DFT results

compound, symmetry, system, functional, remark, result
rhombohedral indium gallium zinc oxide, No. 160, "Ir_In defect, ordered model, neutral, 1e20 defects/cm³, averaged over directions", HSE06 (partly with r2SCAN force constants) + T-matrix and Boltzmann transport, "the same calculation in r2SCAN missed its lab check; the real, disordered material conducts heat much less well", phonon thermal conductivity kph at 300 K for a Casimir length of 20 nm 5.67 W/(m·K); phonon thermal conductivity kph at 300 K for a Casimir length of 100 nm 10.1 W/(m·K); phonon thermal conductivity kph at 300 K for a Casimir length of 1000 nm 16.9 W/(m·K)
3C-silicon carbide, -, "Mg_C defect, charge +1, 1 unpaired electron, Mg relaxed off the site, like an interstitial beside a vacancy, no free-carrier scattering", r2SCAN + T-matrix and Boltzmann transport, "this method missed its lab check on dopants that give free carriers; the defect's scattering is probably a little low; leaves out scattering by the defect's spin or reorientation; may not be converged in the phonon mesh; rough, as its electronic state depends on the k-points", "lattice thermal conductivity κL (300 K, 1e17 defects/cm³) 501 W/(m·K); lattice thermal conductivity at 300 K for a defect concentration of 1 × 10¹⁸ cm⁻³ 469 W/(m·K); phonon thermal conductivity at 300 K and a defect density of 1 × 10¹⁹ cm⁻³ 334 W/(m·K); lattice thermal conductivity at 300 K for a defect concentration of 1 × 10²⁰ cm⁻³ 147 W/(m·K)"
m-hafnium oxide, -, "P_O defect, threefold O site, charge +1, P relaxed off the site, like an interstitial beside a vacancy, no free-carrier scattering, 1e20 defects/cm³, averaged over directions", PBEsol (partly with r2SCAN force constants) + T-matrix and Boltzmann transport, the same calculation in r2SCAN missed its lab check on dopants that give free carriers; the defect's scattering is probably a little low; the host's anharmonic force constants fit less well than usual, phonon thermal conductivity kph at 300 K for a Casimir length of 20 nm 4.41 W/(m·K); phonon thermal conductivity kph at 300 K for a Casimir length of 100 nm 6.42 W/(m·K); phonon thermal conductivity kph at 300 K for a Casimir length of 1000 nm 8.76 W/(m·K)
β-Si3N4, P63/m, "Rh on Si's site, charge +1, no free-carrier scattering, 1e20 defects/cm³, averaged over directions", HSE06 (partly with r2SCAN force constants) + T-matrix and Boltzmann transport, the same calculation in r2SCAN missed its lab check on dopants that give free carriers; may not be converged in the phonon mesh; this method makes the pure crystal's conductivity far too high, lattice thermal conductivity κL at 300 K in the mass-only approximation for defect scattering 94.4 W/(m·K)
β-gallium oxide, No. 12, "Si_O defect, threefold (two tetrahedral Ga neighbors) O site, neutral, Si relaxed off the site, averaged over directions", HSE06 (partly with r2SCAN force constants) + T-matrix and Boltzmann transport, the same calculation in r2SCAN missed its lab check, "lattice thermal conductivity κL (300 K, 1e17 defects/cm³) 16.2 W/(m·K); lattice thermal conductivity at 300 K for a defect concentration of 1 × 10¹⁸ cm⁻³ 16.2 W/(m·K); phonon thermal conductivity at 300 K and a defect density of 1 × 10¹⁹ cm⁻³ 15.7 W/(m·K); lattice thermal conductivity at 300 K for a defect concentration of 1 × 10²⁰ cm⁻³ 13.0 W/(m·K); κ_lat(300 K) at a defect concentration of 1×10²¹ cm⁻³ 7.34 W/(m·K)"
sapphire (alumina), -, "As_O defect, neutral, 1 unpaired electron, averaged over directions", r2SCAN + T-matrix and Boltzmann transport, this method missed its lab check; leaves out scattering by the defect's spin or reorientation, "lattice thermal conductivity κL (300 K, 1e17 defects/cm³) 39.5 W/(m·K); lattice thermal conductivity at 300 K for a defect concentration of 1 × 10¹⁸ cm⁻³ 39.2 W/(m·K); phonon thermal conductivity at 300 K and a defect density of 1 × 10¹⁹ cm⁻³ 36.7 W/(m·K); lattice thermal conductivity at 300 K for a defect concentration of 1 × 10²⁰ cm⁻³ 25.9 W/(m·K); κ_lat(300 K) at a defect concentration of 1×10²¹ cm⁻³ 11.6 W/(m·K)"
gallium nitride, -, "Fe_i defect, charge +2, 4 unpaired electrons, no free-carrier scattering, averaged over directions", PBEsol (partly with r2SCAN force constants) + T-matrix and Boltzmann transport, the same calculation in r2SCAN missed its lab check on dopants that give free carriers; the defect's scattering is probably a little low; leaves out scattering by the defect's spin or reorientation, "lattice thermal conductivity κL (300 K, 1e17 defects/cm³) 224 W/(m·K); lattice thermal conductivity at 300 K for a defect concentration of 1 × 10¹⁸ cm⁻³ 218 W/(m·K); phonon thermal conductivity at 300 K and a defect density of 1 × 10¹⁹ cm⁻³ 178 W/(m·K); lattice thermal conductivity at 300 K for a defect concentration of 1 × 10²⁰ cm⁻³ 89.8 W/(m·K); κ_lat(300 K) at a defect concentration of 1×10²¹ cm⁻³ 33.2 W/(m·K)"
ZnTe, F-43m, "Si on Zn's site, neutral, Si relaxed off the site, like an interstitial beside a vacancy, 1e20 defects/cm³", HSE06 (partly with r2SCAN force constants) + T-matrix and Boltzmann transport, the same calculation in r2SCAN missed its lab check, "lattice thermal conductivity κL at 300 K in the mass-only approximation for defect scattering 17.1 W/(m·K); κL (300 K, defect IFC perturbation only) 9.85 W/(m·K)"
gallium antimonide, -, "Na_Ga defect, charge -2, Na relaxed off the site, like an interstitial beside a vacancy, no free-carrier scattering, 1e20 defects/cm³", PBEsol (partly with r2SCAN force constants) + T-matrix and Boltzmann transport, "the same calculation in r2SCAN missed its lab check on dopants that give free carriers; the defect's scattering is probably a little low; from a small supercell, whose images affect the defect strongly; the host's gap nearly or wholly closes in this functional", "κL (300 K, defect IFC perturbation only) 9.47 W/(m·K)"
germanium, -, "Co_i defect, charge +1, 2 unpaired electrons, no free-carrier scattering, 1e20 defects/cm³", PBEsol (partly with r2SCAN force constants) + T-matrix and Boltzmann transport, the same calculation in r2SCAN missed its lab check on dopants that give free carriers; leaves out scattering by the defect's spin or reorientation; the host's gap nearly or wholly closes in this functional; sensitive to a small gap between the defect's levels, phonon thermal conductivity kph at 300 K for a Casimir length of 20 nm 5.80 W/(m·K); phonon thermal conductivity kph at 300 K for a Casimir length of 100 nm 10.7 W/(m·K); phonon thermal conductivity kph at 300 K for a Casimir length of 1000 nm 18.2 W/(m·K)
bixbyite In2O3, Ia-3, "Ni on In's site, S6-symmetric In site, charge -1, 2 unpaired electrons, no free-carrier scattering", r2SCAN + T-matrix and Boltzmann transport, this method missed its lab check on dopants that give free carriers; the defect's scattering is probably a little low; leaves out scattering by the defect's spin or reorientation, "lattice thermal conductivity κL (300 K, 1e17 defects/cm³) 13.4 W/(m·K); lattice thermal conductivity at 300 K for a defect concentration of 1 × 10¹⁸ cm⁻³ 13.4 W/(m·K); phonon thermal conductivity at 300 K and a defect density of 1 × 10¹⁹ cm⁻³ 13.4 W/(m·K); lattice thermal conductivity at 300 K for a defect concentration of 1 × 10²⁰ cm⁻³ 12.9 W/(m·K); κ_lat(300 K) at a defect concentration of 1×10²¹ cm⁻³ 10.5 W/(m·K)"
indium phosphide, -, "As_In defect, charge +1, 1 unpaired electron, no free-carrier scattering, 1e20 defects/cm³", PBEsol (partly with r2SCAN force constants) + T-matrix and Boltzmann transport, "the same calculation in r2SCAN missed its lab check on dopants that give free carriers; the defect's scattering is probably a little low; leaves out scattering by the defect's spin or reorientation; from a small supercell, whose images affect the defect strongly", phonon thermal conductivity kph at 300 K for a Casimir length of 20 nm 3.45 W/(m·K); phonon thermal conductivity kph at 300 K for a Casimir length of 100 nm 6.82 W/(m·K); phonon thermal conductivity kph at 300 K for a Casimir length of 1000 nm 11.8 W/(m·K)
zinc-blende GeSi, -, "Co_Ge defect, ordered model, neutral, 1 unpaired electron, 1e20 defects/cm³", HSE06 (partly with r2SCAN force constants) + T-matrix and Boltzmann transport, "the same calculation in r2SCAN missed its lab check; leaves out scattering by the defect's spin or reorientation; rough, as its electronic state depends on the k-points; the real, disordered material conducts heat much less well", phonon thermal conductivity kph at 300 K for a Casimir length of 20 nm 7.73 W/(m·K); phonon thermal conductivity kph at 300 K for a Casimir length of 100 nm 14.8 W/(m·K); phonon thermal conductivity kph at 300 K for a Casimir length of 1000 nm 22.0 W/(m·K)
aluminum antimonide, -, "Ge_Al defect, charge -1, Ge relaxed off the site, like an interstitial beside a vacancy, no free-carrier scattering, 1e20 defects/cm³", PBEsol (partly with r2SCAN force constants) + T-matrix and Boltzmann transport, "the same calculation in r2SCAN missed its lab check on dopants that give free carriers; the defect's scattering is probably a little low; from a small supercell, whose images affect the defect strongly", phonon thermal conductivity kph at 300 K for a Casimir length of 20 nm 3.17 W/(m·K); phonon thermal conductivity kph at 300 K for a Casimir length of 100 nm 5.38 W/(m·K); phonon thermal conductivity kph at 300 K for a Casimir length of 1000 nm 8.97 W/(m·K)
diamond (carbon), -, "Ir_C defect, charge -1, no free-carrier scattering, 1e20 defects/cm³", PBEsol (partly with r2SCAN force constants) + T-matrix and Boltzmann transport, "the same calculation in r2SCAN missed its lab check on dopants that give free carriers; from a small supercell, whose images affect the defect strongly; the force constants are rough", phonon thermal conductivity kph at 300 K for a Casimir length of 20 nm 60.8 W/(m·K); phonon thermal conductivity kph at 300 K for a Casimir length of 100 nm 150 W/(m·K); phonon thermal conductivity kph at 300 K for a Casimir length of 1000 nm 246 W/(m·K)
indium arsenide, -, "Mn_In defect, charge -1, 5 unpaired electrons, no free-carrier scattering", HSE06 (partly with r2SCAN force constants) + T-matrix and Boltzmann transport, the same calculation in r2SCAN missed its lab check on dopants that give free carriers; the defect's scattering is probably a little low; leaves out scattering by the defect's spin or reorientation; the change in the bonds probably reaches beyond the atoms calculated, "lattice thermal conductivity κL (300 K, 1e17 defects/cm³) 27.2 W/(m·K); lattice thermal conductivity at 300 K for a defect concentration of 1 × 10¹⁸ cm⁻³ 27.1 W/(m·K); phonon thermal conductivity at 300 K and a defect density of 1 × 10¹⁹ cm⁻³ 26.2 W/(m·K); lattice thermal conductivity at 300 K for a defect concentration of 1 × 10²⁰ cm⁻³ 20.6 W/(m·K); κ_lat(300 K) at a defect concentration of 1×10²¹ cm⁻³ 10.3 W/(m·K)"